Formula	Symmetry	System	Functional	Remark	Result	experiment
LiAgPb₂Te₂F₂	P4̄m2	-	DFT-PBEsol	-	bulk elastic modulus 54 GPa	-
FeCo₆Sb	P4/mmm	-	PET-OMat-S (machine-learned potential)	without LO-TO splitting	top zone-centre optical mode 272 cm^-1	-
LiHfPtGa	F4̄3m	-	MACE-MPA-0 (machine-learned potential)	-	lowest optical phonon frequency at Γ (imaginary shown as negative) 147.1 cm^-1	-
WPd₂Pt	I4/mmm	-	DFT-PBEsol	-	E_form -0.16 eV per atom	-
elpasolite Cs₂NaScCl₆	-	-2% (001) biaxial strain	mBEEF	doubtful	direction-averaged hole mass mh (harmonic mean) 1.844 m_0	-
MnFe₈Ni₃	Pmmm	under 10 GPa	HSE03	-	DOS near EF (about ±0.4 eV) 0.300 states/eV per atom; DOS spin polarization near EF -18.99 %; maximum local spin moment 3.835 Bohr magnetons	-
AsSeF	P2₁	-	HSE06+D3(BJ)	-	V/N 20.1 Å³/atom	-
MgInF5	Immm	-	hybrid DFT (HSE06)	-	V/N 13.8 Å³/atom	-
Ba₅As₂OTe	P4/mmm	cell parameters taken from Ba₅Sb₂OTe	hybrid DFT (HSE06)	-	calculated smallest direct gap 1.188 eV; arithmetic mean of the Voigt and Reuss shear moduli 18.78 GPa; isotropic Young's modulus in the Voigt–Reuss–Hill (VRH) scheme 45.75 GPa; elastic stiffness constant C11 61.66 GPa; elastic stiffness constant C12 11.08 GPa; elastic stiffness constant C13 13.79 GPa	-
VCo₅Ga₆	Immm	(010) biaxial strain, ε∥ = +3%, ε⊥ = 0	DFT-PBEsol	-	mean NN distance 2.506 angstrom; minimum first-shell distance around V 2.592 angstrom; longest V–X distance (X = first-shell neighbor) 2.925 angstrom	-
Cd₄Sb₂S	I4/mmm	-	hybrid DFT (HSE06)	-	E_form 0.03 eV per atom	-
Zr₄GaPbC₂	P6̄m2	-	SevenNet-l3i5 (machine-learned potential)	-	lowest optical phonon frequency at Γ (imaginary shown as negative) 56.82 cm^-1	-
MgPt2	Fd-3m	-	EAM (force field)	-	V/N 16.6 Å³/atom	-
LuCo₅	P6/mmm	-	PET-OMat-S (machine-learned potential)	-	E_form -0.13 eV per atom	-
SrCu2SiS4	I-42m	-	DFT (LDA)	-	V/N 18.6 Å³/atom	-
1T'-TaTe₂	C2/m	under 6 GPa	r2SCAN+D3(BJ)	-	DOS near EF (about ±0.2 eV) 0.327 states/eV per atom	-
MnFeNi₄Ga₂	P4/mmm	+3% [001] uniaxial strain	AM05	doubtful: the result may owe much to the strain of another method's geometry	DOS near EF (about ±0.2 eV) 0.858 states/eV per atom	-
RbCrI₃	C2/m	-	MS-B86bl	-	maximum local spin moment 3.816 Bohr magnetons	-
MnRhCoGe	F-43m	-	PET-OMat-S (machine-learned potential)	-	bulk elastic modulus 181 GPa	-
InP	-	under +4.5% shear between [001] and [110]	r2SCANh	-	calculated electronic band gap 1.40 eV	unstrained InP (F-43m): band gap = 1.3 eV (300 K)
Y₆WO₁₂	R3̄	-	DFT-PBEsol	doubtful	effective mass of electrons 5.25 m_0	-
Cd₂Hg₂SSe₃	P3m1	-	DFT (r2SCAN)	-	lowest optical phonon frequency at Γ (imaginary shown as negative) 19.99 cm^-1	-
tetragonal CsO₂	-	(001) biaxial strain, ε∥ = +2.4%, ε⊥ = 0	DFT (r2SCAN)	doubtful: the average over energy may be far from the value at the Fermi level itself, and can even change the other way	DOS near EF (about ±0.2 eV) 2.354 states/eV per atom	-
Ti3NiRh2	P4/mmm	-	TPSS	doubtful: it includes the strain energy of another functional's geometry	E_form -0.60 eV per atom	-